AlBi₈Lu₇O₃₂ (C2), (211̄) face; r2SCAN meta-GGA; surface energy per unit area: 0.98 J/m^2